First-principles data

When BiNaSTe [F-43m] is calculated with r²SCAN+rVV10, the bulk modulus is 41 GPa. We ran r2SCAN on neptunium diboride (NpB2) [P6/mmm] and found that its bulk modulus is 160 GPa. When Cs5F26O4SbTe4 [P1] is calculated with r2SCAN, the bulk modulus is 14 GPa. When GdO4Rb2Sc [P-31m] is calculated with r²SCAN+rVV10, the bulk modulus is 97 GPa. When AlFe4Si3 [P4/mmm] is calculated with r2SCAN, the bulk modulus is 255 GPa. When hafnium molybdate (HfMo2O8) [R-3] is calculated with r2SCAN, the bulk modulus is 13 GPa. We ran r²SCAN+rVV10 on (As4SeS2)(As4S3)2 [Cm] and found that its bulk modulus is 12 GPa. We ran r2SCAN on C4Hf2ScTi [R-3m] and found that its bulk modulus is 220 GPa.